Relaxed structures from a DFT study of an N vacancy near the interface of Si3N4 on Si(111)

They can include metastable forms and reference structures, such as a clean host or a free molecule. Learned potentials proposed many of the starting structures, and made any amorphous part.

A periodic cell (H25N82Si172, net moment 1 μB), relaxed in r2SCAN:
279
Lattice="11.5491 0 0 0 13.3358 0 -0.9832 0.6514 26.3475" pbc="T T T"
Si 1.642 3.382 0.502
Si 7.507 6.474 0.479
Si 11.207 6.673 0.473
Si 3.684 6.983 0.566
Si 1.781 10.198 0.607
Si 3.484 0.181 0.716
Si 11.2 0.294 0.708
Si 5.326 3.623 0.71
Si 5.709 10.22 0.706
Si 9.429 3.334 0.936
Si 9.329 10.236 0.917
Si 7.478 0.17 1.123
Si 1.719 5.7 1.167
Si 11.333 9.005 1.229
Si 7.496 8.847 1.379
Si 3.535 2.377 1.542
Si 5.496 5.784 1.537
Si 3.693 9.144 1.457
Si 1.573 12.402 1.475
Si 5.456 12.413 1.545
Si 7.319 2.478 1.569
Si 9.402 5.625 1.588
Si 11.382 2.386 1.723
Si 9.425 12.421 1.791
Si 1.714 5.702 3.651
Si 11.348 9.023 3.692
Si 7.467 8.986 3.777
Si 3.649 9.079 3.811
Si 1.641 12.406 3.846
Si 3.585 2.393 3.889
Si 7.424 2.429 3.914
Si 9.394 5.702 3.92
Si 5.544 5.763 3.891
Si 5.492 12.421 3.88
Si 11.329 2.379 4.024
Si 9.435 12.399 4.07
Si 1.714 7.918 4.53
Si 3.6 4.626 4.627
Si 11.362 4.633 4.645
Si 9.425 7.952 4.596
Si 3.583 11.292 4.613
Si 7.433 11.255 4.591
Si 1.701 1.264 4.738
Si 5.516 1.303 4.694
Si 9.352 1.31 4.748
Si 7.451 4.631 4.705
Si 5.541 7.973 4.673
Si 11.347 11.217 4.671
Si 1.712 7.921 6.923
Si 3.604 11.294 6.949
Si 5.53 1.305 7.046
Si -0.232 4.615 7.007
Si 3.606 4.608 7.014
Si 7.462 4.624 7.047
Si 9.397 7.948 6.961
Si 5.53 7.968 7.023
Si -0.22 11.283 7.009
Si 7.422 11.288 6.962
Si 1.696 1.282 7.082
Si 9.352 1.291 7.092
Si -0.217 6.836 7.748
Si 1.708 10.16 7.709
Si 9.367 10.185 7.696
Si 3.622 6.818 7.802
Si 7.457 6.852 7.782
Si 5.509 10.2 7.795
Si -0.245 13.525 7.838
Si 3.63 13.487 7.801
Si 1.672 3.521 7.852
Si 5.55 3.527 7.864
Si 9.381 3.509 7.86
Si 7.419 13.499 7.863
Si 1.708 10.201 10.027
Si 9.361 10.192 10.016
Si -0.22 6.827 10.092
Si 7.434 6.84 10.129
Si 3.639 13.48 10.134
Si 1.646 3.531 10.227
Si 9.355 3.486 10.234
Si 3.64 6.791 10.173
Si 5.498 10.205 10.154
Si -0.248 13.568 10.209
Si 5.576 3.529 10.251
Si 7.4 13.495 10.254
Si -0.228 9.095 10.685
Si 3.615 2.379 10.838
Si 3.569 9.034 10.837
Si 7.455 9.081 10.817
Si 9.375 5.745 10.873
Si 1.701 12.415 10.887
Si 9.38 12.382 10.873
Si 1.69 5.768 11.014
Si -0.275 2.456 11.138
Si 5.576 5.745 11.124
Si 5.478 12.374 11.124
Si 7.454 2.362 11.163
Si -0.264 9.106 12.962
Si 3.591 2.385 13.13
Si 3.463 9.055 13.146
Si 7.396 9.103 13.126
Si 9.372 5.809 13.19
Si 9.365 12.356 13.19
Si 1.659 12.483 13.226
Si 1.764 5.819 13.401
Si 7.459 2.313 13.634
Si -0.32 2.582 13.582
Si 5.637 5.767 13.576
Si 5.384 12.331 13.562
Si 9.381 8.07 13.807
Si -0.213 11.272 13.881
Si 5.442 8.139 14.009
Si 7.446 11.26 14.018
Si 1.662 1.404 14.067
Si 3.675 4.529 14.074
Si 1.52 8.076 14.086
Si 3.363 11.134 14.177
Si 9.517 1.062 14.316
Si 5.299 1.242 14.333
Si -0.251 5.051 14.26
Si 7.699 4.648 14.38
N 9.723 8.262 15.492
H 7.654 11.044 15.479
N 5.404 8.83 15.595
N 0.09 11.215 15.615
N 3.579 3.96 15.678
N 1.941 1.54 15.772
H 7.105 2.122 15.778
N 1.024 8.427 15.793
N 2.942 10.458 15.792
N -0.534 5.856 15.873
H 9.372 9.123 15.899
N 9.791 13.581 15.866
N 4.757 1.292 16.043
N 8.221 4.703 16.053
H 6.214 8.594 16.165
Si 3.346 2.334 16.322
Si -0.452 7.623 16.313
Si 1.28 10.109 16.317
H 1.486 0.896 16.428
Si 4.261 9.617 16.625
Si 10.876 12.359 16.67
N 7.178 2.206 16.79
Si 9.795 4.971 16.774
H -0.138 3.189 16.89
N 10.46 3.413 17.157
H 8.195 7.768 17.196
N 6.978 13.014 17.212
Si 8.694 13.356 17.198
Si 7.188 3.882 17.272
Si 4.117 4.476 17.267
Si 5.916 1.162 17.356
N 5.739 4.629 17.481
H 3.363 7.598 17.593
N 5.079 10.696 17.644
N 9.554 11.845 17.634
H 3.4 12.499 17.556
H 2.121 5.526 17.702
N 0.54 13.058 17.72
N 3.742 8.521 17.806
N 3.307 2.999 17.877
N 3.073 5.651 18.034
N 10.745 8.175 17.985
N 0.944 10.398 18.005
Si 6.518 11.53 18
H 0.152 0.509 18.239
N 9.521 5.845 18.227
Si 9.098 7.486 18.309
N 9.339 0.967 18.483
Si 9.731 2.63 18.485
N 7.658 10.297 18.466
N 3.111 12.266 18.501
N 8.218 3.529 18.665
Si 1.46 11.951 18.698
N 5.101 1.481 18.967
H 10.117 5.537 18.99
Si 0.025 9.312 19.01
Si 9.096 11.074 19.082
Si 4.354 11.281 19.193
Si 4.598 8.537 19.308
Si 3.804 2.673 19.444
N 5.826 12.13 19.437
H 7.222 0.959 19.506
Si 6.94 9.149 19.546
H 0.144 3.267 19.666
N 8.126 7.892 19.673
N -0.604 2.594 19.797
Si 3.229 5.696 19.756
Si 8.553 0.522 19.934
H 1.962 1.417 19.985
N 10.268 10.085 19.952
Si 5.459 13.617 20.133
Si 7.812 4.158 20.159
N 3.848 7.255 20.162
N 4.167 4.27 20.262
N 1.153 9.004 20.317
N 4.051 9.932 20.268
N 8.464 12.196 20.276
N 6.771 5.517 20.375
N 1.396 11.981 20.425
N 2.522 2.12 20.463
N 1.689 6.146 20.598
Si 2.279 7.775 20.804
N 9.327 4.345 20.931
Si 7.636 6.844 20.918
N 7 9.84 21.147
N 8.948 1.574 21.227
N 6.748 3.256 21.195
Si 5.586 4.522 21.235
N 4.26 12.842 21.178
Si 10.097 2.83 21.279
H 8.983 6.55 21.439
Si 1.293 10.498 21.354
N 6.332 0.718 21.554
Si 7.642 11.389 21.644
Si 2.635 12.578 21.598
Si 10.147 9.942 21.717
Si 7.425 1.92 21.964
Si 3.72 9.784 22.028
N 0.96 3.876 22.052
Si 1 5.55 22.051
Si 1.984 2.274 22.167
N 6.647 7.33 22.262
Si 9.482 5.083 22.417
N 2.715 8.393 22.353
N 2.631 11.023 22.366
Si 6.5 8.952 22.541
N 0.06 10.384 22.472
N 9.024 10.978 22.511
Si 5.359 13.08 22.516
N 2.376 13.849 22.625
N -0.615 6.02 22.657
N 9.637 8.549 22.784
N 5.255 4.999 22.919
N 6.486 11.887 22.943
N 10.002 3.432 23.134
N 5.005 9.573 23.089
N 0.514 1.851 23.213
H 2.916 5.748 23.198
N 3.306 2.77 23.305
N 8.141 5.418 23.361
N 1.959 6.039 23.401
Si 0.166 3.495 23.518
Si 6.541 6.077 23.468
N 7.722 1.891 23.653
Si 10.596 7.395 23.675
Si 2.079 7.699 23.803
Si 8.872 9.792 23.754
Si 3.223 1.125 23.935
Si 4.402 3.877 24.028
N 4.87 13.869 23.973
N 7.237 9.514 24.072
Si 0.14 9.954 24.14
Si 5.937 10.669 24.055
N 0.475 8.232 24.169
Si 6.273 1.467 24.544
Si 9.125 2.579 24.477
Si 0.523 1.639 24.881
N 5.562 2.943 24.916
N 10.117 10.139 24.879
H 1.925 11.312 24.88
Si 8.465 5.644 25.018
H 3.958 8.321 25.025
N 0.566 3.451 25.202
H 6.291 3.585 25.225
N 6.84 6.385 25.214
N 9.776 6.82 25.157
N 3.063 7.872 25.2
N 1.07 10.887 25.217
H 10.044 11.087 25.229
H 4.885 12.258 25.186
N 2.12 0.956 25.34
N 10.295 1.395 25.319
H 3.432 5.629 25.342
N 3.942 4.759 25.419
N 5.078 11.272 25.381
N 8.695 3.964 25.533
H 7.576 13.226 25.569
N 6.993 0.676 25.828
H 8.13 11.281 25.837

A periodic cell (H25N82Si172, charge -1), relaxed in r2SCAN:
279
Lattice="11.5491 0 0 0 13.3358 0 -0.9832 0.6514 26.3475" pbc="T T T"
Si 1.641 3.383 0.508
Si 7.505 6.479 0.483
Si 11.206 6.676 0.478
Si 3.684 6.984 0.57
Si 1.78 10.202 0.612
Si 3.487 0.182 0.72
Si 11.203 0.296 0.713
Si 5.327 3.622 0.717
Si 5.708 10.22 0.708
Si 9.429 3.337 0.938
Si 9.329 10.238 0.921
Si 7.479 0.171 1.125
Si 1.715 5.7 1.169
Si 11.332 9.006 1.237
Si 7.492 8.848 1.38
Si 3.531 2.376 1.545
Si 5.49 5.783 1.538
Si 3.687 9.143 1.456
Si 1.573 12.402 1.474
Si 5.456 12.412 1.545
Si 7.317 2.479 1.568
Si 9.396 5.627 1.587
Si 11.375 2.386 1.725
Si 9.423 12.423 1.794
Si 1.714 5.704 3.655
Si 11.348 9.025 3.699
Si 7.466 8.988 3.781
Si 3.649 9.081 3.813
Si 1.643 12.408 3.848
Si 3.584 2.395 3.894
Si 7.424 2.43 3.915
Si 9.394 5.702 3.921
Si 5.543 5.764 3.894
Si 5.494 12.422 3.882
Si 11.33 2.381 4.028
Si 9.436 12.401 4.073
Si 1.713 7.919 4.532
Si 3.597 4.625 4.629
Si 11.359 4.633 4.646
Si 9.421 7.951 4.598
Si 3.581 11.292 4.613
Si 7.431 11.257 4.592
Si 1.698 1.264 4.741
Si 5.514 1.303 4.695
Si 9.351 1.312 4.75
Si 7.449 4.631 4.706
Si 5.538 7.973 4.674
Si 11.345 11.22 4.674
Si 1.713 7.923 6.927
Si 5.531 1.307 7.049
Si -0.231 4.618 7.011
Si 3.607 4.611 7.018
Si 7.463 4.626 7.05
Si 9.398 7.95 6.965
Si 5.53 7.97 7.027
Si -0.219 11.285 7.013
Si 3.604 11.297 6.95
Si 7.423 11.289 6.965
Si 1.697 1.284 7.086
Si 9.352 1.294 7.095
Si -0.219 6.837 7.749
Si 1.706 10.162 7.71
Si 9.365 10.186 7.696
Si 3.62 6.819 7.805
Si 7.455 6.853 7.782
Si 5.506 10.202 7.794
Si -0.247 13.526 7.84
Si 3.628 13.488 7.802
Si 1.67 3.522 7.853
Si 5.548 3.527 7.865
Si 9.379 3.51 7.861
Si 7.416 13.5 7.863
Si 1.707 10.203 10.03
Si 9.363 10.194 10.018
Si -0.218 6.83 10.095
Si 7.436 6.842 10.132
Si 3.639 13.483 10.136
Si 1.649 3.533 10.231
Si 9.357 3.49 10.238
Si 3.641 6.794 10.178
Si 5.5 10.207 10.155
Si -0.247 13.568 10.212
Si 5.577 3.531 10.255
Si 7.402 13.497 10.256
Si -0.232 9.095 10.684
Si 3.614 2.379 10.837
Si 3.565 9.036 10.833
Si 7.452 9.083 10.815
Si 9.373 5.747 10.872
Si 1.699 12.416 10.887
Si 9.377 12.382 10.87
Si 1.688 5.768 11.016
Si -0.277 2.457 11.136
Si 5.575 5.747 11.124
Si 5.476 12.376 11.122
Si 7.452 2.362 11.162
Si -0.259 9.105 12.963
Si 3.595 2.389 13.131
Si 3.467 9.056 13.145
Si 7.401 9.106 13.126
Si 9.38 5.814 13.191
Si 9.37 12.359 13.19
Si 1.659 12.487 13.229
Si 1.77 5.817 13.407
Si 7.464 2.319 13.637
Si -0.317 2.583 13.585
Si 5.642 5.768 13.581
Si 5.387 12.335 13.565
Si 9.378 8.071 13.803
Si -0.216 11.27 13.873
Si 5.441 8.137 14.001
Si 7.443 11.263 14.011
Si 1.658 1.407 14.061
Si 3.672 4.532 14.07
Si 1.519 8.072 14.076
Si -0.252 5.044 14.25
Si 3.36 11.134 14.17
Si 9.51 1.065 14.306
Si 5.298 1.243 14.327
Si 7.695 4.65 14.372
N 9.72 8.263 15.492
H 7.651 11.044 15.473
N 5.401 8.826 15.591
N 0.089 11.213 15.613
N 3.581 3.96 15.678
N 1.94 1.544 15.769
H 7.111 2.118 15.779
N 1.024 8.424 15.792
N 2.941 10.458 15.792
N -0.536 5.856 15.87
H 9.385 9.135 15.889
N 9.789 13.581 15.863
N 4.756 1.291 16.044
N 8.218 4.703 16.052
H 6.211 8.588 16.162
Si 3.347 2.334 16.317
Si -0.453 7.621 16.305
Si 1.279 10.106 16.311
H 1.489 0.896 16.423
Si 4.26 9.615 16.618
Si 10.874 12.359 16.661
N 7.181 2.203 16.792
Si 9.792 4.972 16.767
H -0.145 3.183 16.877
N 10.46 3.416 17.16
H 8.191 7.769 17.196
N 6.979 13.014 17.214
Si 8.695 13.358 17.194
Si 7.189 3.882 17.269
Si 4.118 4.473 17.264
Si 5.915 1.161 17.352
N 5.739 4.623 17.489
H 3.362 7.599 17.59
N 5.08 10.693 17.642
N 9.554 11.846 17.633
H 3.399 12.496 17.553
H 2.123 5.526 17.7
N 0.538 13.054 17.718
N 3.743 8.52 17.804
N 3.306 2.997 17.876
N 3.073 5.648 18.035
N 10.744 8.173 17.984
N 0.946 10.395 18.003
Si 6.519 11.528 17.997
H 0.152 0.507 18.235
N 9.518 5.843 18.225
Si 9.098 7.485 18.305
N 9.341 0.968 18.483
Si 9.732 2.631 18.484
N 7.659 10.297 18.466
N 3.111 12.264 18.499
N 8.218 3.527 18.666
Si 1.459 11.947 18.694
N 5.102 1.479 18.968
H 10.13 5.545 18.979
Si 0.025 9.31 19.006
Si 9.097 11.075 19.079
Si 4.354 11.277 19.186
Si 4.598 8.534 19.304
Si 3.804 2.672 19.442
N 5.825 12.128 19.436
H 7.222 0.958 19.506
Si 6.941 9.148 19.545
H 0.143 3.268 19.666
N 8.126 7.891 19.672
N -0.603 2.595 19.799
Si 3.229 5.694 19.755
Si 8.553 0.522 19.931
H 1.961 1.42 19.985
N 10.269 10.086 19.951
Si 5.459 13.615 20.132
Si 7.812 4.158 20.158
N 3.848 7.254 20.16
N 4.167 4.269 20.264
N 1.153 9.002 20.316
N 4.052 9.93 20.266
N 8.465 12.196 20.275
N 6.771 5.516 20.376
N 1.397 11.979 20.422
N 2.523 2.119 20.463
N 1.69 6.145 20.599
Si 2.279 7.774 20.803
N 9.326 4.344 20.933
Si 7.637 6.844 20.917
N 7.001 9.84 21.145
N 8.949 1.573 21.226
N 6.748 3.255 21.197
Si 5.586 4.522 21.237
N 4.261 12.843 21.178
Si 10.096 2.83 21.279
H 8.984 6.55 21.439
Si 1.293 10.496 21.351
N 6.333 0.716 21.553
Si 7.642 11.389 21.642
Si 2.636 12.577 21.597
Si 10.148 9.942 21.716
Si 7.426 1.918 21.964
Si 3.72 9.782 22.025
N 0.962 3.875 22.054
Si 1.001 5.549 22.052
Si 1.985 2.272 22.169
N 6.648 7.33 22.262
Si 9.482 5.081 22.42
N 2.717 8.392 22.352
N 2.632 11.021 22.363
Si 6.501 8.951 22.54
N 0.061 10.384 22.471
N 9.025 10.978 22.509
Si 5.36 13.08 22.516
N 2.377 13.846 22.626
N -0.615 6.019 22.658
N 9.638 8.549 22.782
N 5.256 5 22.92
N 6.487 11.886 22.941
N 10.004 3.43 23.135
N 5.006 9.573 23.087
N 0.517 1.851 23.215
H 2.916 5.745 23.203
N 3.308 2.768 23.305
N 8.142 5.419 23.363
N 1.959 6.039 23.402
Si 0.168 3.494 23.521
Si 6.543 6.077 23.471
N 7.726 1.887 23.653
Si 10.596 7.395 23.677
Si 2.081 7.699 23.804
Si 8.873 9.792 23.752
Si 3.223 1.123 23.937
Si 4.404 3.875 24.03
N 4.871 13.867 23.971
N 7.238 9.514 24.07
Si 0.141 9.955 24.14
Si 5.937 10.668 24.055
N 0.476 8.233 24.165
Si 6.276 1.464 24.544
Si 9.128 2.577 24.481
Si 0.525 1.64 24.884
N 5.566 2.94 24.91
N 10.117 10.136 24.876
H 1.924 11.313 24.883
Si 8.466 5.644 25.023
H 3.959 8.32 25.027
N 0.567 3.45 25.203
H 6.292 3.581 25.227
N 6.84 6.387 25.215
N 9.777 6.821 25.157
N 3.065 7.871 25.2
N 1.067 10.888 25.218
H 10.043 11.079 25.239
H 4.887 12.258 25.187
N 2.122 0.955 25.341
N 10.297 1.394 25.319
H 3.43 5.622 25.345
N 3.944 4.754 25.421
N 5.077 11.271 25.38
N 8.695 3.963 25.532
H 7.58 13.225 25.573
N 6.994 0.673 25.829
H 8.133 11.281 25.839

A periodic cell (H25N82Si172, charge -3), relaxed in r2SCAN:
279
Lattice="11.5491 0 0 0 13.3358 0 -0.9832 0.6514 26.3475" pbc="T T T"
Si 1.614 3.398 0.494
Si 11.176 6.69 0.51
Si 7.46 6.461 0.574
Si 3.648 6.942 0.568
Si 1.793 10.189 0.643
Si 11.227 0.311 0.729
Si 5.726 10.222 0.736
Si 3.482 0.187 0.776
Si 5.273 3.594 0.774
Si 9.371 3.366 1.003
Si 9.336 10.232 0.952
Si 7.497 0.173 1.151
Si 1.678 5.695 1.193
Si 11.337 9.002 1.287
Si 7.494 8.84 1.416
Si 3.704 9.119 1.445
Si 1.574 12.392 1.499
Si 3.474 2.376 1.595
Si 7.281 2.469 1.622
Si 9.376 5.64 1.649
Si 5.442 5.761 1.579
Si 5.467 12.416 1.569
Si 11.347 2.404 1.727
Si 9.445 12.422 1.812
Si 1.694 5.688 3.678
Si 11.339 9.016 3.732
Si 7.462 8.981 3.81
Si 3.648 9.061 3.81
Si 3.558 2.386 3.936
Si 5.519 5.75 3.931
Si 1.638 12.394 3.872
Si 5.493 12.416 3.906
Si 7.403 2.42 3.958
Si 11.32 2.378 4.037
Si 9.387 5.703 3.974
Si 9.436 12.393 4.092
Si 1.713 7.902 4.532
Si 9.42 7.949 4.625
Si 7.436 11.245 4.6
Si 3.585 11.271 4.609
Si 5.499 1.29 4.716
Si 3.583 4.614 4.651
Si 7.439 4.621 4.723
Si 11.353 4.619 4.668
Si 5.536 7.962 4.682
Si 11.346 11.209 4.687
Si 1.681 1.247 4.754
Si 9.347 1.302 4.755
Si 1.714 7.905 6.926
Si 3.609 11.275 6.95
Si -0.229 4.599 7.029
Si 3.606 4.592 7.032
Si 9.397 7.938 6.987
Si 5.531 7.957 7.031
Si -0.217 11.27 7.026
Si 7.431 11.278 6.974
Si 1.691 1.264 7.098
Si 5.526 1.291 7.065
Si 9.353 1.279 7.1
Si 7.46 4.611 7.064
Si -0.211 6.821 7.744
Si 1.714 10.138 7.698
Si 9.372 10.171 7.704
Si 3.625 6.802 7.79
Si 7.457 6.838 7.781
Si 5.519 10.186 7.789
Si -0.247 13.506 7.836
Si 3.629 13.465 7.793
Si 1.678 3.499 7.855
Si 5.552 3.509 7.866
Si 9.381 3.49 7.86
Si 7.422 13.485 7.859
Si 1.716 10.178 10.019
Si 9.372 10.173 10.024
Si -0.211 6.808 10.088
Si 7.438 6.823 10.128
Si 5.519 10.188 10.15
Si 3.648 13.457 10.128
Si 1.666 3.506 10.228
Si 9.364 3.462 10.236
Si 3.651 6.775 10.155
Si -0.24 13.544 10.206
Si 5.591 3.505 10.252
Si 7.415 13.478 10.253
Si -0.219 9.071 10.673
Si 3.634 2.35 10.827
Si 9.379 5.723 10.845
Si 3.585 9.016 10.809
Si 7.467 9.058 10.817
Si 1.71 12.388 10.865
Si 9.39 12.359 10.869
Si 1.708 5.745 10.986
Si -0.259 2.429 11.117
Si 5.575 5.72 11.101
Si 5.493 12.354 11.107
Si 7.467 2.337 11.164
Si -0.241 9.078 12.952
Si 3.62 2.344 13.125
Si 3.502 9.043 13.12
Si 7.426 9.074 13.134
Si 9.377 5.785 13.16
Si 9.387 12.338 13.189
Si 1.673 12.453 13.202
Si 1.792 5.795 13.371
Si 5.616 5.742 13.548
Si 5.414 12.313 13.549
Si 7.479 2.298 13.645
Si -0.293 2.551 13.554
Si 9.405 8.034 13.807
Si -0.198 11.242 13.868
Si 1.675 1.365 14.031
Si 1.559 8.056 14.039
Si 5.459 8.108 13.999
Si 7.465 11.236 14.013
Si 3.662 4.484 14.068
Si 3.388 11.123 14.141
Si -0.233 5.015 14.181
Si 9.532 1.044 14.307
Si 5.324 1.21 14.341
Si 7.651 4.654 14.328
N 9.757 8.224 15.505
H 7.661 11.032 15.481
N 5.404 8.775 15.603
N 0.114 11.19 15.616
N 1.953 1.472 15.747
N 3.543 3.901 15.685
H 7.145 2.174 15.832
N -0.516 5.842 15.792
N 1.082 8.414 15.762
N 2.978 10.471 15.781
H 9.43 9.104 15.892
N 9.818 13.555 15.871
N 8.101 4.814 16.024
N 4.772 1.246 16.071
H 6.197 8.517 16.189
Si 3.343 2.267 16.314
Si -0.383 7.599 16.273
Si 1.322 10.096 16.297
H 1.516 0.804 16.388
Si 9.735 5.008 16.63
Si 4.282 9.617 16.601
H -0.35 3.114 16.706
Si 10.913 12.346 16.66
N 7.127 2.294 16.845
N 10.237 3.374 16.889
Si 8.744 13.336 17.222
Si 7.098 3.993 17.273
Si 4.041 4.434 17.261
H 8.229 7.855 17.297
N 7.024 13.016 17.273
Si 5.939 1.157 17.378
N 5.634 4.702 17.515
H 3.317 7.62 17.54
N 5.142 10.674 17.632
H 3.48 12.477 17.571
N 9.616 11.864 17.679
N 0.593 13.043 17.712
H 2.03 5.48 17.775
N 3.685 8.536 17.788
N 3.26 2.923 17.892
N 10.873 8.159 17.961
N 1.009 10.397 17.999
N 2.998 5.592 18.059
N 9.604 5.851 18.105
Si 6.603 11.481 18.056
H 0.225 0.53 18.185
Si 9.574 2.743 18.334
Si 9.237 7.49 18.291
N 9.341 1.05 18.449
N 3.179 12.233 18.51
N 7.731 10.275 18.579
N 8.12 3.707 18.684
Si 1.521 11.945 18.688
H 10.065 5.444 18.91
N 5.11 1.448 19.007
Si 0.103 9.307 18.998
Si 9.151 11.088 19.125
H 0.078 3.551 19.194
Si 4.739 8.544 19.162
Si 4.422 11.225 19.167
Si 3.754 2.558 19.451
N -0.657 2.914 19.476
N 5.867 12.097 19.482
H 7.31 1.022 19.57
N 8.426 7.886 19.716
Si 7.035 8.972 19.686
Si 3.24 5.582 19.754
H 1.627 1.725 19.915
Si 8.678 0.623 19.963
N 10.374 10.117 19.975
N 4.075 7.121 20.147
Si 7.735 4.371 20.201
Si 5.563 13.608 20.169
N 4.085 4.125 20.314
N 1.253 8.978 20.31
N 4.148 9.849 20.253
N 8.56 12.274 20.303
N 1.469 11.973 20.421
N 2.433 1.967 20.488
N 6.472 5.54 20.47
N 1.748 6.157 20.564
H 8.781 7.684 20.642
Si 5.96 7.099 20.845
Si 2.384 7.754 20.795
N 9.266 4.596 20.947
Si 10.319 3.182 21.055
N 9.148 1.798 21.166
N 6.82 3.292 21.23
N 7.116 9.831 21.22
Si 5.503 4.36 21.321
Si 1.333 10.484 21.331
N 4.344 12.935 21.258
N 6.472 0.751 21.577
Si 2.732 12.517 21.598
Si 10.191 9.991 21.738
Si 7.718 11.43 21.664
N 0.392 3.946 21.771
Si 0.77 5.599 21.907
Si 7.593 1.982 21.965
Si 3.795 9.73 22.026
Si 2.049 1.961 22.204
N 2.688 10.945 22.314
N 2.846 8.273 22.355
Si 9.422 5.098 22.535
N 0.126 10.372 22.474
N 9.105 11.063 22.543
N -0.757 6.18 22.57
N 6.122 7.312 22.557
Si 6.513 8.949 22.603
Si 5.477 13.131 22.555
N 9.615 8.616 22.775
N 2.38 13.667 22.758
N 5.186 4.856 22.983
N 6.59 11.938 22.984
H 2.724 5.544 23.084
N 5.051 9.711 23.1
N 0.573 1.932 23.177
N 3.304 2.659 23.269
N 9.941 3.594 23.326
N 1.793 5.915 23.282
N 8.069 5.577 23.373
Si 0.102 3.548 23.467
Si 6.405 6.018 23.599
N 7.781 1.921 23.672
Si 10.541 7.46 23.681
Si 2.055 7.576 23.762
Si 8.901 9.859 23.769
Si 3.267 1.037 24.025
N 4.931 13.866 24.009
Si 4.35 3.777 24.081
N 0.491 8.214 24.121
N 7.277 9.537 24.106
Si 0.197 9.946 24.15
Si 5.997 10.727 24.085
Si 6.34 1.478 24.568
Si 9.126 2.662 24.561
Si 0.565 1.718 24.887
N 10.174 10.136 24.876
H 2.018 11.219 24.948
N 5.543 2.893 24.964
H 3.971 8.018 24.983
N 0.612 3.506 25.148
Si 8.416 5.697 25.063
N 9.739 6.87 25.168
N 3.027 7.69 25.17
N 1.118 10.86 25.241
N 10.345 1.461 25.333
H 6.205 3.577 25.328
N 6.771 6.334 25.321
H 10.118 11.046 25.315
H 4.992 12.308 25.266
N 2.133 0.987 25.381
H 3.339 5.519 25.36
N 5.146 11.312 25.424
N 3.849 4.649 25.453
N 8.609 4.016 25.595
H 7.671 13.271 25.616
N 7.056 0.702 25.857
H 8.162 11.263 25.86
